DFT results

monoclinic C4HfNbTa2 in C2/m, Hf_{Ta}^0, 32-atom cell by GGA-PBEsol → DOS near E_F (about ±0.4 eV) 0.292 states/eV per atom
hexagonal Br3CsTi in P6_3/mmc by optB88-vdW (remark: doubtful) → DOS near E_F (about ±0.4 eV) 0.592 states/eV per atom, spin polarisation near the Fermi level 77.40 %
Pd4AgCuIn2 in Pm by GGA-PBEsol → DOS near E_F (about ±0.4 eV) 0.331 states/eV per atom
Ta4NbC5 in C2/m by GGA-PBE → DOS near E_F (about ±0.4 eV) 0.316 states/eV per atom
tetragonal Al4CuRu in I422, Ru_{Cu}^0, 24-atom cell by vdW-DF-cx → DOS near E_F (about ±0.4 eV) 0.488 states/eV per atom
hexagonal HfMo3N6Nb2 in P-6m2, C_{N} (site 1 of 3), 16.7% C by GGA-PBEsol → DOS near E_F (about ±0.4 eV) 0.407 states/eV per atom
hexagonal tantalum(IV) carbide in P6_3mc, C_{i}^0, 36-atom cell by GGA-PBE → DOS near E_F (about ±0.4 eV) 0.383 states/eV per atom
tetragonal Li2Sn5 in P4/mbm, Au_{Li}, 1 in 8 by LAK (remark: doubtful) → DOS near E_F (about ±0.4 eV) 0.316 states/eV per atom
tetragonal Co3Cu3Pt2 in P-4m2 by GGA-PBEsol → DOS near E_F (about ±0.4 eV) 1.017 states/eV per atom, spin polarisation near the Fermi level -60.99 %, largest on-site spin moment 1.769 μB
NbS6W2, 2D slab by r²SCAN → DOS near E_F (about ±0.4 eV) 0.300 states/eV per atom
trigonal HfN3Zr2 in P-3m1 by r²SCAN+rVV10 → DOS near E_F (about ±0.4 eV) 0.314 states/eV per atom
monoclinic Hf3Si8TaTi4 in Pm by r²SCAN → DOS near E_F (about ±0.4 eV) 0.367 states/eV per atom